First-principles data

Task: estimate the r²SCAN-D4/SMD//B3LYP-D4 with no outer waters result for the aqueous equilibrium [MoO3(HPO4)]²⁻ + H3PO4 + H2O ⇌ [MoO2(HPO4)(H2PO4)(OH)(H2O)]²⁻ (ligand, in any protonation state: phosphate) (remark: not checked against measurements, and ωB97M-V/SMD's mean absolute error on binding constants is 9.3 log units).
Answer: log10 of the equilibrium constant at 25 °C 5.4

Task: estimate the PBE0-D3(BJ)/SMD//B3LYP-D4 with 12 explicit outer waters result for the formation of [TiO(C₂H₄NO₂)₂(OH)₂]²⁻ and 2 H₂O from [TiO(C₂H₄NO₂)(OH)₃(H₂O)]²⁻ and C₂H₅NO₂ in aqueous solution (ligand, in any protonation state: glycinate) (remark: not checked against measurements, and ωB97M-V/SMD's mean absolute error on binding constants is 2.5 log units).
Answer: log10 of the equilibrium constant at 25 °C 6.1

Task: estimate the ωB97M-V/SMD//B3LYP-D4 with 12 explicit outer waters result for the aqueous equilibrium [Pt(OH)4(H2O)2] + C2H8N2 ⇌ [Pt(C2H8N2)(OH)4] + 2 H2O (ligand, in any protonation state: ethylenediamine) (remark: not checked against measurements, and ωB97M-V/SMD's mean absolute error on binding constants is 2.5 log units; a structure keeps a stray imaginary mode).
Answer: log10 of the equilibrium constant at 25 °C 26.7 and standard Gibbs energy of reaction at 25 °C -152.4 kJ/mol

Task: estimate the r²SCAN-D4/SMD//B3LYP-D4 with no outer waters result for the aqueous equilibrium [Zr(OH)4(H2O)2] + C7H6O2 ⇌ [Zr(C7H5O2)(OH)3(H2O)2] + H2O (ligand, in any protonation state: benzoate) (remark: not checked against measurements, and ωB97M-V/SMD's mean absolute error on binding constants is 9.3 log units).
Answer: log10 of the equilibrium constant at 25 °C 6.2

Q: What does r²SCAN-D4/SMD//B3LYP-D4 with no outer waters give for the aqueous equilibrium [Ru(OH)4(H2O)2] + C2H8O7P2 ⇌ [Ru(C2H5O7P2)(OH)(H2O)2] + 3 H2O (ligand, in any protonation state: 1-hydroxyethane-1,1-diphosphonate) (remark: not checked against measurements, and ωB97M-V/SMD's mean absolute error on binding constants is 9.3 log units)?
A: The log10 of the equilibrium constant at 25 °C is 17.5.

Q: What does ωB97M-V/SMD//B3LYP-D4 with no outer waters give for the displacement of 3 H₂O from [Zr(OH)₂(H₂O)₆]²⁺(aq) by C₃H₄O₄(aq) to form [Zr(C₃H₃O₄)(OH)(H₂O)₄]²⁺(aq) (ligand, in any protonation state: malonate) (remark: not checked against measurements, and ωB97M-V/SMD's mean absolute error on binding constants is 9.3 log units)?
A: The log10 of the equilibrium constant at 25 °C is 5.2 and the standard Gibbs energy of reaction at 25 °C is -29.7 kJ/mol.

Q: What does r²SCAN-D4/SMD//B3LYP-D4 with no outer waters give for the solution-phase reaction [Ta(HPO₄)(OH)₄(H₂O)]⁻ + H₃PO₄ ⇌ [Ta(HPO₄)(H₂PO₄)(OH)₃]⁻ + 2 H₂O in water (ligand, in any protonation state: phosphate) (remark: not checked against measurements, and ωB97M-V/SMD's mean absolute error on binding constants is 9.3 log units)?
A: The log10 of the equilibrium constant at 25 °C is 7.5.

Task: estimate the DLPNO-CCSD(T)/CBS//B3LYP-D4 plus ωB97M-V/SMD solvation with no outer waters result for the aqueous equilibrium [Pt(OH)4(H2O)2] + C2H4O2 ⇌ [Pt(C2H3O2)(OH)3(H2O)2] + H2O (ligand, in any protonation state: acetate) (remark: not checked against measurements, and ωB97M-V/SMD's mean absolute error on binding constants is 9.3 log units).
Answer: log10 of the equilibrium constant at 25 °C 6.0

Q: What does ωB97M-V/SMD//B3LYP-D4 with 12 explicit outer waters give for the aqueous ligand exchange reaction [Hf(H₃SiO₄)(OH)₅]²⁻ + H₄SiO₄ → [Hf(H₃SiO₄)₂(OH)₄]²⁻ + H₂O (ligand, in any protonation state: silicate) (remark: not checked against measurements, and ωB97M-V/SMD's mean absolute error on binding constants is 2.5 log units)?
A: The log10 of the equilibrium constant at 25 °C is 5.3 and the standard Gibbs energy of reaction at 25 °C is -30.1 kJ/mol.

Q: What does ωB97M-V/SMD//B3LYP-D4 with no outer waters give for the aqueous equilibrium [TiO(C2H3O2)(OH)3(H2O)]²⁻ + C2H4O2 ⇌ [TiO(C2H3O2)2(OH)2]²⁻ + 2 H2O (ligand, in any protonation state: acetate) (remark: not checked against measurements, and ωB97M-V/SMD's mean absolute error on binding constants is 9.3 log units)?
A: The log10 of the equilibrium constant at 25 °C is 8.2 and the standard Gibbs energy of reaction at 25 °C is -47.0 kJ/mol.

Q: What does ωB97M-V/SMD//B3LYP-D4 with no outer waters give for the equilibrium [WO₃(OH)]⁻ + C₂H₅NO₂ ⇌ [WO₂(C₂H₄NO₂)(OH)₂]⁻ in aqueous solution (ligand, in any protonation state: acetohydroxamate) (remark: not checked against measurements, and ωB97M-V/SMD's mean absolute error on binding constants is 9.3 log units)?
A: The log10 of the equilibrium constant at 25 °C is 3.5 and the standard Gibbs energy of reaction at 25 °C is -19.8 kJ/mol.

Task: estimate the r²SCAN-D4/SMD//B3LYP-D4 with 12 explicit outer waters result for the aqueous equilibrium [Ge(OH)5]⁻ + C7H6O3 ⇌ [Ge(C7H4O3)(OH)3]⁻ + 2 H2O (ligand, in any protonation state: salicylate) (remark: not checked against measurements, and ωB97M-V/SMD's mean absolute error on binding constants is 2.5 log units).
Answer: log10 of the equilibrium constant at 25 °C 6.8

Q: What does LC-ωPBE-D3(BJ)/SMD//B3LYP-D4 with no outer waters give for the equilibrium [WO₃(H₃SiO₄)]⁻ + H₄SiO₄ ⇌ [WO₂(H₃SiO₄)₂(OH)]⁻ in aqueous solution (ligand, in any protonation state: silicate) (remark: not checked against measurements, and ωB97M-V/SMD's mean absolute error on binding constants is 9.3 log units)?
A: The log10 of the equilibrium constant at 25 °C is 0.0.

Task: estimate the ωB97M-V/SMD//B3LYP-D4 with no outer waters result for the aqueous ligand exchange reaction [Hf(C₂O₄)₂(OH)₂(H₂O)]²⁻ + C₂H₂O₄ → [Hf(C₂O₄)₃(H₂O)₂]²⁻ + H₂O (ligand, in any protonation state: oxalate) (remark: not checked against measurements, and ωB97M-V/SMD's mean absolute error on binding constants is 9.3 log units).
Answer: log10 of the equilibrium constant at 25 °C 14.5 and standard Gibbs energy of reaction at 25 °C -82.7 kJ/mol

Q: What does ωB97M-V/SMD//B3LYP-D4 with 12 explicit outer waters give for the formation of [Ti(C₄H₃O₅)(OH)₃]²⁻ and 2 H₂O from [TiO(OH)₄]²⁻ and C₄H₆O₅ in aqueous solution (ligand, in any protonation state: L-malate) (remark: not checked against measurements, and ωB97M-V/SMD's mean absolute error on binding constants is 2.5 log units)?
A: The log10 of the equilibrium constant at 25 °C is 15.6 and the standard Gibbs energy of reaction at 25 °C is -88.8 kJ/mol.

Q: What does PBE0-D3(BJ)/SMD//B3LYP-D4 with 12 explicit outer waters give for the aqueous equilibrium [Hf(OH)6]²⁻ + C6H5NO2 ⇌ [Hf(C6H4NO2)(OH)5]²⁻ + H2O (ligand, in any protonation state: picolinate) (remark: not checked against measurements, and ωB97M-V/SMD's mean absolute error on binding constants is 2.5 log units; a structure keeps a stray imaginary mode)?
A: The log10 of the equilibrium constant at 25 °C is 4.7.

Q: What does ωB97M-V/SMD//B3LYP-D4 with 12 explicit outer waters plus a DLPNO-CCSD(T) correction found without them give for the complexation reaction [As(H₂PO₄)(OH)₂] + H₃PO₄ ⇌ [As(H₂PO₄)₂(OH)] + H₂O in aqueous medium (ligand, in any protonation state: phosphate) (remark: not checked against measurements, and ωB97M-V/SMD's mean absolute error on binding constants is 2.5 log units)?
A: The log10 of the equilibrium constant at 25 °C is -2.6.

Task: estimate the r²SCAN-D4/SMD//B3LYP-D4 with 12 explicit outer waters result for ligand substitution in aqueous medium ([Zr(OH)₄(H₂O)₂] + C₅H₉NO₄ ⇄ [Zr(C₅H₈NO₄)(OH)₃(H₂O)] + 2 H₂O) (ligand, in any protonation state: L-glutamate) (remark: not checked against measurements, and ωB97M-V/SMD's mean absolute error on binding constants is 2.5 log units).
Answer: log10 of the equilibrium constant at 25 °C 4.5

Task: estimate the LC-ωPBE-D3(BJ)/SMD//B3LYP-D4 with no outer waters and a literature proton hydration energy result for Sn(SO₄)(OH)₂(H₂O)₃(aq) + H⁺ + HSO₄⁻ = Sn(HSO₄)(SO₄)(OH)(H₂O)₃(aq) + H₂O (ligand, in any protonation state: sulfate) (remark: not checked against measurements, and ωB97M-V/SMD's mean absolute error on binding constants is 9.3 log units).
Answer: log10 of the equilibrium constant at 25 °C -1.5

Task: estimate the LC-ωPBE-D3(BJ)/SMD//B3LYP-D4 with no outer waters result for ligand substitution in aqueous medium ([Zr(OH)₄(H₂O)₂] + C₆H₉N₃O₂ ⇄ [Zr(C₆H₈N₃O₂)(OH)₃] + 3 H₂O) (ligand, in any protonation state: L-histidinate) (remark: not checked against measurements, and ωB97M-V/SMD's mean absolute error on binding constants is 9.3 log units).
Answer: log10 of the equilibrium constant at 25 °C 12.7

Q: What does PBE0-D3(BJ)/SMD//B3LYP-D4 with no outer waters give for the aqueous ligand exchange reaction [Sn(OH)₆]²⁻ + C₂H₅NO₂ → [Sn(C₂H₄NO₂)(OH)₅]²⁻ + H₂O (ligand, in any protonation state: glycinate) (remark: not checked against measurements, and ωB97M-V/SMD's mean absolute error on binding constants is 9.3 log units)?
A: The log10 of the equilibrium constant at 25 °C is 4.1.

Q: What does LC-ωPBE-D3(BJ)/SMD//B3LYP-D4 with no outer waters give for the solution-phase reaction [As(C₆H₄O₂)(OH)₄]⁻ + C₆H₆O₂ ⇌ [As(C₆H₄O₂)₂(OH)₂]⁻ + 2 H₂O in water (ligand, in any protonation state: catecholate) (remark: not checked against measurements, and ωB97M-V/SMD's mean absolute error on binding constants is 9.3 log units)?
A: The log10 of the equilibrium constant at 25 °C is 6.7.

Task: estimate the PBE0-D3(BJ)/SMD//B3LYP-D4 with 12 explicit outer waters result for the aqueous-phase association [MoO(OH)₃(H₂O)] + H₃PO₄ ⇌ [MoO(H₂PO₄)(OH)₂(H₂O)₂] (ligand, in any protonation state: phosphate) (remark: not checked against measurements, and ωB97M-V/SMD's mean absolute error on binding constants is 2.5 log units).
Answer: log10 of the equilibrium constant at 25 °C 2.1

Q: What does DLPNO-CCSD(T)/CBS//B3LYP-D4 plus ωB97M-V/SMD solvation with no outer waters give for [SiO(OH)₃]⁻ + C₆H₆O = [SiO(C₆H₅O)(OH)₂]⁻ + H₂O (aqueous) (ligand, in any protonation state: phenolate) (remark: not checked against measurements, and ωB97M-V/SMD's mean absolute error on binding constants is 9.3 log units)?
A: The log10 of the equilibrium constant at 25 °C is -2.5.